r2SCAN gives PtPd₄MnP (P4/mmm) an interband ε2 (0.5 eV) of 30, an interband ε2 (0.75 eV) of 32, an interband ε2 (1 eV) of 30, an interband ε2 (1.25 eV) of 31, an interband ε2 (1.5 eV) of 29 and an interband ε2 (2 eV) of 27.
r2SCAN+rVV10 gives IrSCl (P3m1) an energy above hull of 47 meV/atom, a cohesive energy of 4.58 eV/atom, a density of 7.39 g/cm³ and a formation energy with spin-orbit coupling of -0.571 eV/atom.
r2SCAN+U gives Na4MgNi4O10 (P1) a mean Bader basin volume (Na) of 7.8 Å³, a mean Bader basin volume (Mg) of 4.4 Å³, a mean Bader basin volume (Ni) of 7.3 Å³ and a mean Bader basin volume (O) of 12.9 Å³.
r2SCAN predicts that YPd3Zn2 (P6/mmm) has a nearest neighbours (Pd–Zn) of 2.54 Å and a nearest neighbours (Y–Zn) of 3.17 Å.
r2SCAN gives Hf₁₅CaO₃₁ (P1) a mean electron mass of 3.50 electron masses.
r2SCAN+rVV10 shifted to the HSE06 gap predicts that Tl3La2ScS6 (C2/m) has a refractive index at 589 nm (along a) of 2.80, a refractive index at 589 nm (along b) of 2.80 and a refractive index at 589 nm (perpendicular to the ab plane) of 2.89.
r2SCAN predicts that BiZnMg₁₄ (Amm2) has a reflectance (450 nm) of 87 %, a reflectance (550 nm) of 86 %, a reflectance (633 nm) of 86 % and a reflectance (650 nm) of 86 %.
r2SCAN predicts that Ga₂Co (Fddd) has a colour CIELAB (L*) of 69, a colour CIELAB (a*) of 1, a colour CIELAB (b*) of -4 and a colour CIELAB (C*) of 4.
r2SCAN+U+rVV10 gives Fe₃NaBr₉ (Cc) a volume of 32.7 Å³ per atom.
r2SCAN predicts that Na2YScS4 (P2/m) has an electrons per atom (filled shells, Y 4d) of 1.8, an electrons per atom (filled shells, Sc 3d) of 1.5, an electrons per atom (filled shells, S 3p) of 5.0 and a band centre from the valence band top (filled shells, S 3p) of -1.73 eV.
r2SCAN predicts that AgRh₂Sr₅ (I4/mcm) has a nearest neighbours (Rh–Rh) of 2.68 Å, a nearest neighbours (Sr–Rh) of 3.12 Å and a nearest neighbours (Sr–Ag) of 3.52 Å.
HSE06 gives Mn₃KCs₂Cl₉ (R3m) a sizes of the largest moments within atomic spheres (Mn) of 4.47 μB.
r2SCAN+rVV10 predicts that LiAgThTe3 (Cmcm) has a band centre from the valence band top (filled shells, Te 5s) of -10.66 eV, an electrons per atom (filled shells, Te 5p) of 4.6 and a band centre from the valence band top (filled shells, Te 5p) of -2.13 eV.
r2SCAN+rVV10 gives GaAgSe₂ (Pmn2₁) a field gradient Vzz (Ag) of 3.06 ×10²¹ V/m², a field gradient's asymmetry (Ag) of 0.54, a field gradient Vzz (Ga) of -7.47 ×10²¹ V/m², a field gradient's asymmetry (Ga) of 0.10, a quadrupole coupling size (Ga) of 30.9 MHz and a highest NQR line (Ga) of 15.5 MHz.
r2SCAN+rVV10 gives C₁₂H₁₂N₂O₃S (P1̄) a calculated band gap of 1.56 eV.
r2SCAN+rVV10 shifted to the HSE06 gap predicts that C₁₀H₁₂Nd₂O₁₄ (P1̄) has a refractive index at long wavelengths of 1.65, an electronic permittivity of 2.73, a refractive index at 589 nm of 1.67, a birefringence at long wavelengths of 0.098, a birefringence at 589 nm of 0.106 and a Abbe number of 57.